Computed values

compound  symmetry  case  theory  result
NiCoMn5  R3m, #160  +2% biaxial (0001) strain at constant perpendicular cell length  r2SCAN+rVV10  DOS within ~0.2 eV of EF 1.393 states/eV per atom; E_strain 17.99 meV atom⁻¹; average in-plane stress (tensile positive) 13.19 GPa
GaAgMgBa  R3m, #160  -  r²SCAN  DOS within ~0.2 eV of EF 0.599 states/eV per atom; avg. Fermi velocity vF 3.622 10⁵ m/s
ZrSe3  Cmcm, #63  at p = 1 GPa  GFN1-xTB (tight binding)  DOS within ~0.2 eV of EF 0.105 states/eV per atom
RuPt2Al4  C2/m  -  MS0  DOS within ~0.2 eV of EF 0.347 states/eV per atom; spin polarization near the Fermi level -9.98 %; max. atomic spin moment ms 0.342 Bohr magnetons
Mg2Pu  Fd-3m, #227  -  HSE  DOS within ~0.2 eV of EF 0.988 states/eV per atom; spin polarization near the Fermi level 31.48 %; max. atomic spin moment ms 5.669 Bohr magnetons
PdPt2IrSi4  Pm, #6  (010) biaxial strain, ε = -1%  GGA-PBEsol  DOS within ~0.2 eV of EF 0.230 states/eV per atom; E_strain 2.294 meV atom⁻¹; average in-plane stress (tensile positive) -2.556 GPa
SnCo4Fe  C2/m, #12  -  GGA-PBEsol  DOS within ~0.2 eV of EF 1.091 states/eV per atom; spin polarization near the Fermi level -58.53 %; max. atomic spin moment ms 2.359 Bohr magnetons
SnTaMoS6  P3m1  at 1.5 GPa  r2SCAN+rVV10  DOS within ~0.2 eV of EF 0.324 states/eV per atom
ordered Sb2S0.5Se2.5  C2/m, #12  -  GGA-PBEsol  DOS within ~0.2 eV of EF 0.162 states/eV per atom
NpRh2Ge2  I4/mmm  +1.5% biaxial strain in the (110) plane  LDA (VWN)  DOS within ~0.2 eV of EF 2.221 states/eV per atom; spin polarization near the Fermi level 79.01 %; max. atomic spin moment ms 3.605 Bohr magnetons
Cu3SbSe4  I-42m, #121  (110) biaxial strain, ε = -2.25%  BEEF-vdW  DOS within ~0.2 eV of EF 0.297 states/eV per atom
Pb7Bi2  P-31m  -  AM05  DOS within ~0.2 eV of EF 0.614 states/eV per atom